First-principles data

| crystal | symmetry | case | functional | remark | result |
|---|---|---|---|---|---|
| alpha-quartz SiO2 | P3221 | As on Si's site next to Mg on Si's site, charge 0, spin 1/2, about C1 symmetry, nucleus: O with 2 Si at 1.61 to 1.62 Å, 2.62 Å from the atom with the most spin | DD-PBE0 on HSE06 geometries | HSE06, which gave the structure, may spread the hole too far | a_iso(¹⁷O) -8.01 MHz; oxygen-17 anisotropic hyperfine constant b, defined by A∥ = a + 2b -2.61 MHz; ¹⁷O CQ -5.46 MHz; spin-up minus spin-down electron count in the atom's Voronoi cell 0.013 electrons |
| monoclinic HfO2 | P21/c | interstitial Mo, charge +2, spin 1, about Ci symmetry, nucleus: O with 1 Mo at 2.08 Å and 3 Hf at 2.10 to 2.22 Å, 2.08 Å from the atom with the most spin, mean of 2 alike | PBEsol on HSE06 geometries | the ground state is unsure | a_iso(¹⁷O) -0.17 MHz; oxygen-17 anisotropic hyperfine constant b, defined by A∥ = a + 2b -3.62 MHz; ¹⁷O CQ -1.77 MHz; spin-up minus spin-down electron count in the atom's Voronoi cell 0.070 electrons |
| alpha-Al2O3 | R-3c | Cu on Al's site, charge 0, spin 1, about C3 symmetry, nucleus: O with 3 Al at 1.86 to 1.97 Å and 1 Cu at 2.00 Å, 2.0 Å from the atom with the most spin, mean of 3 alike | PBEsol on HSE06 geometries | - | a_iso(¹⁷O) -21.0 MHz; oxygen-17 anisotropic hyperfine constant b, defined by A∥ = a + 2b -13.6 MHz; ¹⁷O CQ 2.74 MHz; spin-up minus spin-down electron count in the atom's Voronoi cell 0.158 electrons |
| InGaZnO₄ | P2/m, no. 10 | (Hᵢ–Oᵢ) defect complex, Ga and Zn ordered in rows, charge 0, spin 1/2, about C1 symmetry, nucleus: O with 1 H at 0.97 Å, 1 Ga at 1.86 Å and 2 Zn at 1.97 to 2.20 Å, part of the defect, 2.23 Å from the atom with the most spin | HSE06 hybrid DFT | this charge is never the stable one | a_iso(¹⁷O) -39.5 MHz; oxygen-17 anisotropic hyperfine constant b, defined by A∥ = a + 2b -23.6 MHz; ¹⁷O CQ -5.25 MHz; ηQ 0.25; spin-up minus spin-down electron count in the atom's Voronoi cell 0.121 electrons; site-projected net spin of s character (PAW sphere) 0.006 electrons |
| HfZrO4 | Pc | Mg on Hf's site, polar orthorhombic phase, Hf and Zr in alternate (001) planes, charge -1, spin 1/2, about C1 symmetry, nucleus: O with 1 Mg at 2.11 Å, 1 Hf at 2.26 Å and 1 Zr at 2.28 Å, with the most spin | PBEsol on HSE06 geometries | - | a_iso(¹⁷O) -24.3 MHz; oxygen-17 anisotropic hyperfine constant b, defined by A∥ = a + 2b -91.2 MHz; ¹⁷O CQ -9.76 MHz; spin-up minus spin-down electron count in the atom's Voronoi cell 0.621 electrons |